First-principles data

crystal, symmetry, method, magneto-crystalline anisotropy energy density K_MCA [MJ/m³], E_MCA [meV per magnetic atom]
AgCrSnS3, Cmcm, r2SCAN + spin-orbit coupling, 0.11, 0.088
SrCoRhAs2, I-4m2, r2SCAN + spin-orbit coupling, -0.32, -0.20